First-principles data

An O atom (bonded to 1 Ga and 3 Zn; 3.95 Å from the defect) at interstitial H (charge +1; as a hydroxyl; nearest metals Zn at 2.4 Å, Zn at 2.5 Å, Zn at 2.7 Å, Ga at 2.9 Å and In at 2.9 Å) in amorphous phase of In-Ga-Zn-O with 1:3:6 cation stoichiometry was studied in DFT-r2SCAN (remark: not checked against measurements; a learned potential made the glass; without the cell's charged background, about 0.2 eV higher per unit of positive charge; with the core hole its sign may differ), where its O 1s XPS binding energy shift (initial-state approximation) referenced to the mean of all O sites in the defect-free film equals 0.26 eV and its O 1s BE shift (initial state only, same atom, defective minus pristine) equals 0.07 eV.